Compound & Case & Theory & Remark & Result \\
\hline
Si vacancy near the SiO$_2$/4H-SiC interface, with SiO$_2$ on both polar faces & 0.7 Å into the 4H-SiC from interface 1, the Si face, (0001), of 4H-SiC against SiO2, at a site bonded to 3 C + 1 O & TASK & one site in one model; one charge is only metastable; not converged with the cell's size; the same calculation in HSE06 missed its lab check & -3/-4 CTL referenced to the 4H-SiC VBM 3.09 eV \\
an O vacancy near the interface of Al2O3 on 4H-SiC(0001) & 3.1 Å into the amorphous Al2O3 from interface 2, the C face, (000-1), of 4H-SiC against Al2O3, at a site bonded to 3 Al & HSE06 & one site in one model; a lower structure may be missing; this method missed its lab check & +2/+1 CTL referenced to the 4H-SiC VBM 1.03 eV; +2/+1 charge-transition level with respect to the 4H-SiC CBM, positive below it 2.11 eV; defect level (+2/+1) above E$_V$ of a-Al$_2$O$_3$ 3.19 eV; (+2/+1) charge transition level below the CBM of amorphous Al$_2$O$_3$ 2.25 eV \\